Calculated properties

Task: estimate the optB88-vdW//rev-vdW-DF2 result for the reaction cyclo[CH(SiCl)CHCHCHCH]* → (Cp)* + SiCl* on Si/Ti-terminated C54-TiSi2(131) (axes a < b < c) (remark: not checked against measurements).
Answer: energy of reaction with all species adsorbed separately -1.04 eV

Q: What does r2SCAN+rVV10 give for the reaction BuSH → SBu* + H* (by S-H scission; BuSH = butanethiol) on bare CoSi2(111), ending in a Si-Co-Si trilayer (1.10 nm² cell) (remark: not checked against measurements)?
A: The reaction energy before product desorption, relative to the separated reactants is -2.44 eV.

Q: What does optB88-vdW//r2SCAN+rVV10 give for the reaction Ru(dmbd)(CO)3 → Ru(dmbd)(CO)2* + CO* (Ru(dmbd)(CO)3 = tricarbonyl(2,3-dimethylbutadiene)ruthenium) at a full inhibitor layer of ethanol (bound by EtOH → C2H5O* + ½ H2; 6.7 per nm²) on pristine TiN(100) (1.78 nm² supercell) (remark: not checked against measurements)?
A: The reaction energy before product desorption, relative to the separated reactants is 0.72 eV.

Q: What does RPBE//rev-vdW-DF2 give for AlCl₂(ads) → AlCl(ads) + Cl(ads) on the W(110) surface (remark: this method puts whole depositions too far uphill; a pose with a barely broken bond is lower)?
A: The energy of reaction with all species adsorbed separately is -0.81 eV.

Q: What does optB88-vdW//rev-vdW-DF2 give for the reaction Al(C₂H₅)₃* + RhCl(CO)₂* → Al(C₂H₅)₃Cl* + Rh(CO)₂* on the Al/Rh-terminated RhAl(110) surface (remark: this method puts whole depositions too far uphill)?
A: The energy of reaction with all species adsorbed separately is -0.25 eV.

Task: estimate the rev-vdW-DF2 result for the surface reaction SiH₃SiH₂_ads → SiH₃_ads + SiH₂_ads over Mo(110) (remark: not checked against measurements).
Answer: energy of reaction with all species adsorbed separately -1.67 eV

Task: estimate the HSE06-D3(BJ)//r2SCAN+rVV10 result for the reaction O-H* + Hf(NEtMe)4 → O-Hf(NEtMe)3* + HNEtMe (Hf(NEtMe)4 = tetrakis(ethylmethylamido)hafnium) on dried amorphous SiO2, with strained, exposed Si and 1.4 free OH per nm² (1.45 nm² cell) (remark: not checked against measurements; one patch of a glass that a learned potential made; the path is probably at a poor site; the slab has a lower form).
Answer: reaction energy before product desorption, relative to the separated reactants -2.37 eV, reaction energy from the separated reactants to the separated products -1.89 eV and ΔE_des (gaseous product) 0.48 eV

Task: estimate the rev-vdW-DF2 result for the reaction CO2* → CO* + O* on Rh(111) (remark: not checked against measurements).
Answer: energy of reaction with all species adsorbed separately -0.95 eV

Q: What does r2SCAN on r2SCAN+rVV10 geometries give for the reaction Si-Si + H2O → Si-OH + H-Si of one molecule with one Si-Si bond in a-SiOₓ (x = 1.5, Si₄₄O₆₆ model) (for a typical Si–Si bond of 2.33 Å, with 3 O and 1 Si neighbors on the attacked atom and 1 O and 3 Si on the leaving atom, whose other bonds make angles of 104°, 108° and 114° with this bond) (remark: the same calculation in r2SCAN+rVV10 missed its lab check on reaction energies; the glass is a bond-switching model)?
A: The net reaction energy E_rxn (reference: molecule in vacuum and empty glass matrix, negative values favorable) is -0.42 eV.

Q: What does rev-vdW-DF2 on r2SCAN+rVV10 geometries give for the reaction Si-H + H2 → Si-H + H2 of one molecule with one Si-H bond in Si₄₄N₆₂H₂₆ model of a-SiN:H with 20% hydrogen content (one representative scissile bond of 1.48 Å, first coordination shells: 1 H and 3 N around the attacked Si, 1 Si around the leaving H) (remark: the same calculation in r2SCAN+rVV10 missed its lab check on reaction energies; the glass is a bond-switching model; an exchange, so it measures only a rearrangement of the glass)?
A: The net reaction energy (zero at infinitely separated molecule and glass, byproduct evolved as free gas, exothermic negative) is 0.00 eV.

Task: estimate the r2SCAN+rVV10 result for the reaction [C4H9S]* + MoO2Cl2 → Cl* + [C4H9S]MoO2Cl at a full inhibitor layer of butanethiol (bound by BuSH → C4H9S* + H*; 0.8 per nm²) on clean amorphous HfO₂ (1.19 nm² supercell) (remark: not checked against measurements; in the adsorbed product the ligand only bridges to the surface; one patch of a glass that a learned potential made).
Answer: reaction energy before product desorption, relative to the separated reactants -1.88 eV

Q: What does RPBE//rev-vdW-DF2 give for the reaction Al(Me-amd)(CH3)2* → Al(Me-amd)(CH3)* + CH3* on Ni(111) (Me-amd: N,N'-dimethylacetamidinate) (remark: this method puts whole depositions too far uphill)?
A: The energy of reaction with all species adsorbed separately is -0.12 eV.